{"compound": "LaY3", "space_group": "Cmmm", "method": "r²SCAN", "net magnetic moment μ [Bohr magnetons per atom]": 0.00}
{"compound": "Ca3SiO4Cl2", "space_group": "No. 14", "method": "r²SCAN with spin–orbit coupling", "r²SCAN bandgap including SOC [eV]": 5.44}
{"compound": "Ta4W5Mo4", "space_group": "C2/m", "method": "r²SCAN", "abs. cross section per particle volume (small sphere in water, 400–700 nm) [μm²/μm³]": 11, "abs. cross section per particle volume (small sphere in water, 700–1350 nm) [μm²/μm³]": 4.1}
{"compound": "ZnMnAs2O7", "space_group": "P21/c", "method": "HSE", "largest sphere-integrated Mn moment magnitude [μB]": 4.22}
{"compound": "Mn3(SeO3)4", "space_group": "P-1", "method": "r²SCAN+U+rVV10", "closest Se–O contact distance [Å]": 1.63, "closest Mn–O contact distance [Å]": 1.89}
{"compound": "Nd2Cu2Cd", "space_group": "No. 65", "method": "r²SCAN", "elastic shear modulus [GPa]": 18.1, "elastic modulus [GPa]": 49.5, "negative ratio of transverse to axial strain": 0.37, "theoretical density [g/cm3]": 7.64, "bulk modulus [GPa]": 60.4, "A^U": 1.2}
{"compound": "Mg2Rh", "space_group": "No. 139", "method": "r²SCAN", "bandwidth of hyperbolic dispersion [eV]": 0.00, "average interband ε₂ between 800 and 2500 nm": 17}
{"compound": "C8H4Cl2CuN2S4", "space_group": "No. 12", "method": "r²SCAN+rVV10", "local magnetic moment on Cu [μB]": 0.55, "local magnetic moment on N [μB]": 0.05}
{"compound": "US4I", "space_group": "No. 2", "method": "r²SCAN+rVV10", "charge-current spin polarization Pj [%]": 5}
{"compound": "W6MoCr", "space_group": "No. 65", "method": "r²SCAN", "mean Bader atomic volume of tungsten [Å^3]": 16.2, "mean Bader atomic volume of molybdenum [Å^3]": 14.8, "mean Bader atomic volume of chromium [Å^3]": 11.2}
{"compound": "Ni3Te4", "space_group": "C2/m", "method": "r²SCAN", "real part of the dielectric constant at a wavelength of 633 nm": -11, "imaginary part of the dielectric function at 633 nm": 14}
{"compound": "Sc2ZrRh3", "space_group": "No. 65", "method": "r²SCAN", "reflectance dip wavelength [nm]": 450, "reflectance R(λ_dip) [%]": 32}
{"compound": "CaFe4As3", "space_group": "Pnma", "method": "r²SCAN", "lightness (L*)": 73, "color coordinate a*": 0.00, "yellowness (b*)": 7, "CIELAB chroma": 7}
{"compound": "V3GeN", "space_group": "No. 63", "method": "r²SCAN", "stiffness coefficient c44 [GPa]": 41.2, "stiffness coefficient c55 [GPa]": 122, "stiffness coefficient c66 [GPa]": 152}
{"compound": "Rb4CdV5O15Cl", "space_group": "P4", "method": "HSE", "theoretical smallest direct gap [eV]": 3.63, "theoretical band gap with SOC [eV]": 3.60}
{"compound": "Gd3Mn2C6", "space_group": "No. 176", "method": "r²SCAN", "local magnetic moment on Gd [μB]": 6.98}
{"compound": "NaTl2GaF6", "space_group": "Fm-3m", "method": "r²SCAN with spin–orbit coupling", "spin splitting of the valence band [meV]": 0.00, "linear spin-splitting coefficient for holes [eV Å]": 0.00, "conduction-band spin splitting [meV]": 0.00, "conduction-band spin-splitting coefficient α [eV Å]": 0.00}
{"compound": "ScPtP", "space_group": "No. 189", "method": "r²SCAN", "real part of the dielectric constant at a wavelength of 633 nm": 9.7, "imaginary part of the dielectric function at 633 nm": 17}
{"compound": "ScNi9Ge2", "space_group": "No. 123", "method": "r²SCAN", "average partial charge on scandium by Bader partitioning [e]": 1.50, "average partial charge on nickel by Bader partitioning [e]": -0.21, "average partial charge on germanium by Bader partitioning [e]": 0.21}
{"compound": "SrCuSb", "space_group": "No. 194", "method": "r²SCAN+rVV10", "3d orbital population per Cu atom (occupied states)": 9.8, "DOS-weighted average of E − E_VBM over occupied Cu 3d states [eV]": -3.43, "5s orbital population per Sb atom (occupied states)": 1.7, "DOS-weighted average of E − E_VBM over occupied Sb 5s states [eV]": -10.10, "5p orbital population per Sb atom (occupied states)": 4.7, "DOS-weighted average of E − E_VBM over occupied Sb 5p states [eV]": -3.10}
{"compound": "C8H22I6N2Pb", "space_group": "P21/c", "method": "r²SCAN+rVV10", "convex hull distance ΔE_hull [meV/atom]": 59, "cohesive energy per atom [eV atom⁻¹]": 3.72, "theoretical density [g/cm3]": 3.29, "formation energy per atom including spin-orbit coupling [eV atom⁻¹]": -0.260}
{"compound": "Sc6ZnSb2", "space_group": "P-62m", "method": "r²SCAN", "reflectivity for light of wavelength 450 nm [%]": 35, "reflectivity for light of wavelength 550 nm [%]": 41, "reflectivity for light of wavelength 633 nm [%]": 46, "reflectivity for light of wavelength 650 nm [%]": 47}
{"compound": "TaMo4", "space_group": "No. 139", "method": "r²SCAN", "imaginary part of the dielectric constant due to interband transitions at 3 eV": 23, "imaginary part of the dielectric constant due to interband transitions at 5 eV": 20}
{"compound": "Ca6MoO8", "space_group": "I4/mmm", "method": "HSE", "theoretical smallest direct gap [eV]": 1.87}
{"compound": "Zr3Ta3FeGa2", "space_group": "P-62m", "method": "r²SCAN", "absolute value of the nuclear quadrupole coupling constant of tantalum [MHz]": 552, "highest nuclear quadrupole resonance frequency of tantalum [MHz]": 117, "electric field gradient Vzz at Fe [×10²¹ V/m²]": 8.34, "EFG asymmetry parameter η at the Fe site": 0.00, "electric field gradient Vzz at Ga [×10²¹ V/m²]": 8.70, "EFG asymmetry parameter η at the Ga site": 0.00}
{"compound": "NaCd2InTe4", "space_group": "No. 121", "method": "r²SCAN with spin–orbit coupling", "spin-orbit splitting energy Δ0 of the valence band [eV]": 0.82, "spin splitting of the valence band [meV]": 0.00, "linear spin-splitting coefficient for holes [eV Å]": 0.17, "conduction-band spin splitting [meV]": 0.00}
{"compound": "Rb2CdZn2O4", "space_group": "No. 12", "method": "r²SCAN", "2p orbital population per O atom (occupied states)": 5.3, "DOS-weighted average of E − E_VBM over occupied O 2p states [eV]": -2.23}
{"compound": "Ho2Cr2C3", "space_group": "No. 12", "method": "r²SCAN", "intraband plasma frequency [eV]": 2.19, "√⟨v_F²⟩ [×10⁵ m/s]": 2.57, "bulk resistivity × electron mean free path [×10⁻¹⁶ Ω m²]": 27.2, "lowest Drude plasma frequency [eV]": 1.56, "plasma frequency along the direction where it is highest [eV]": 3.01, "resistivity × MFP along the best axis [×10⁻¹⁶ Ω m²]": 14.7}
{"compound": "MoRh5Zn4", "space_group": "P4/mmm", "method": "r²SCAN", "average partial charge on molybdenum by Bader partitioning [e]": 0.82, "average partial charge on rhodium by Bader partitioning [e]": -0.52, "average partial charge on zinc by Bader partitioning [e]": 0.45}
{"compound": "TlCaNdCl6", "space_group": "No. 163", "method": "r²SCAN+rVV10", "electron density-of-states effective mass [mₑ]": 5.9, "Nc at 300 K [cm⁻³]": 3.6e+20, "spacing of the two lowest CBs [eV]": 0.00, "hole mass [mₑ]": 1.0, "mh* (DOS) [mₑ]": 0.95, "VB effective density of states at 300 K [cm⁻³]": 2.3e+19}
{"compound": "alpha-Sr2Cu(BO3)2", "method": "r²SCAN shifted to the HSE06 gap", "direct-transition absorption onset at α = 1 × 10⁴ cm⁻¹ [eV]": 4.46, "theoretical energy difference ΔE (absorption onset minus band gap) [eV]": 0.70, "direct-transition absorption onset at α = 10 × 10⁴ cm⁻¹ [eV]": 4.59, "coefficient of direct absorption for 589 nm light [per μm]": 0.00, "theoretical maximum power conversion efficiency of a 0.5 μm thick solar cell from direct absorption [%]": 0.0}
{"compound": "Mg2ZrS4", "space_group": "No. 63", "method": "r²SCAN", "me* along a [mₑ]": 0.26, "electron effective mass along c [mₑ]": 0.34, "electron effective mass along [010] [mₑ]": 1.0}